DFT results

DFT-HSE06 run on 4H-SiC (P63mc), Be on Si's site next to Sc on Si's site, in its lowest form at each charge (remark: not checked against measurements) finished: relaxation volume in charge state -1 with the Fermi level at the valence band maximum = 3.6 Å³, defect relaxation volume in charge state -1 at E_F = E_CBM = 3.2 Å³, gradient of formation energy against tensile biaxial strain, (001) plane, charge -1, p-type limit (E_F at VBM) = 0 meV/%, dE_f/dε for uniaxial stress ∥ [100] (ε > 0 in tension, q = -1, E_F = E_VBM, min. over orientations) = -141 meV/%, maximum strain derivative of the defect formation energy over orientations, uniaxial tension along [100], charge state -1, Fermi level at the VBM = 179 meV/%
DFT-r2SCAN run on monoclinic HfO2 (P21/c), S on O's site next to Sr on Hf's site, in its lowest form at each charge (remark: not checked against measurements) finished: relaxation volume in charge state -2 with the Fermi level at the valence band maximum = 17.2 Å³, defect relaxation volume in charge state -2 at E_F = E_CBM = 15.5 Å³, gradient of formation energy against tensile biaxial strain, (001) plane, charge -2, p-type limit (E_F at VBM) = -565 meV/%, linear coefficient of E_f(ε) for uniaxial stress in the [100] direction, ε > 0 in tension, charge state -2, ε_F at the VBM = -158 meV/%